Calculated properties

| compound | symmetry | case | functional | distance from Na to its nearest B neighbour at the most energetically favourable site in the fault [Å] | shortest Na–B bond length far from the fault [Å] |
|---|---|---|---|---|---|
| BP | F-43m | interstitial Na at the coherent twin boundary on (111), a rotation twin, charge +1 | r2SCAN (VASP) | 2.178 | 2.095 |